Simulation summary

Compound; Symmetry; Case; Method; Remark; Result
titanite-type CaGe2O5; C2/c; lanthanum substitutional on calcium (La(Ca)); r2SCAN with HSE06 band edges; -; "trap level Et − Ev (+/0) 4.59 eV; donor ionization energy (+/0) 0.04 eV"
MoTeO6; R-3; terbium substitutional on molybdenum (Tb(Mo)); hybrid DFT (HSE06); 4f levels left out; "trap level Et − Ev (3+/+) 1.64 eV; trap depth Ec − Et (3+/+) 1.23 eV"